DFT results

At the r2SCAN+rVV10 level, a parallel bilayer of ZrS2 on GaSe in AbbA BcA stacking (sites lettered from the bottom, anions in capitals, strained to a common lattice) (remark: not checked against measurements) shows a highest valence-band energy minus the top-side vacuum energy, at 0.17 of the way from the Γ point to the K point of -6.073 eV, a VBM weight on layer 1 from the bottom of 90 %, a VBM weight on layer 2 from the bottom of 10 %, a CB edge position (M point) vs. top vacuum level of -5.246 eV, a proportion of the conduction-band-edge state localised in layer 1 from the bottom of 1 % and a proportion of the conduction-band-edge state localised in layer 2 from the bottom of 99 %. At the rev-vdW-DF2 with spin-orbit coupling level, a van der Waals stack of two oppositely oriented ZrSe2 monolayers in the AbC AcB arrangement (8 GPa out-of-plane compression, bottom-to-top site notation, anions capitalized) (remark: not checked against measurements) shows a VB edge position at Γ relative to E_vac on the upper side of -5.525 eV, a VBM weight on layer 1 from the bottom of 58 %, a VBM weight on layer 2 from the bottom of 42 %, a CB edge position (M point) vs. top vacuum level of -5.282 eV, a proportion of the conduction-band-edge state localised in layer 1 from the bottom of 32 % and a proportion of the conduction-band-edge state localised in layer 2 from the bottom of 68 %. According to optB86b-vdW, a stack of 7 WSe2 monolayers arranged as AbA BcB CaC AbA BcB CaC AbA (stacking written from the bottom layer up, anion sites capitalized) (remark: not checked against measurements) has a VBM relative to the vacuum level above of -5.128 eV and a CBM energy referenced to the top-surface vacuum level of -4.183 eV. According to optB86b-vdW, monolayer MoSe2 sandwiched between two WSe2 monolayers in the AbA BaB AbA configuration (stacking sequence read from the bottom up, capital letters denote anions, lattice-matched by strain) (remark: not checked against measurements) has a VBM relative to the vacuum level above of -5.168 eV and a CBM energy referenced to the top-surface vacuum level of -4.078 eV. According to r2SCAN+rVV10, a van der Waals stack of 3 MoS2 monolayers in AbA/BcB/AbA registry (stacking written from the bottom layer up, anion sites capitalized) (remark: not checked against measurements) has a VB edge position at Γ relative to E_vac on the upper side of -5.552 eV, a VBM weight on layer 1 from the bottom of 20 %, a VBM weight on layer 2 from the bottom of 60 %, a VBM weight on layer 3 from the bottom of 20 %, a CB edge position (K point) vs. top vacuum level of -4.383 eV and a proportion of the conduction-band-edge state localised in layer 1 from the bottom of 50 %. According to optB86b-vdW, bilayer 3R-WS2 with stacking sequence AbA-BcB from bottom to top (-2% equibiaxial strain, bottom-up stacking notation, uppercase anions) (remark: not checked against measurements) has a VBM relative to the vacuum level above of -5.718 eV and a CBM energy referenced to the top-surface vacuum level of -4.150 eV. At the rev-vdW-DF2 level, parallel-stacked bilayer BN (Ab Bc registry) (1 GPa out-of-plane compression, bottom-to-top site notation, anions capitalized) (remark: not checked against measurements) shows a VBM relative to the vacuum level above of -5.883 eV and a CBM energy referenced to the top-surface vacuum level of -1.462 eV. According to r²SCAN, an SnS-type monolayer of GeSe (at -4% biaxial strain, relaxed from a polar start) (remark: not checked against measurements) has a VBM relative to the vacuum level above of -4.586 eV and a CBM energy referenced to the top-surface vacuum level of -3.482 eV.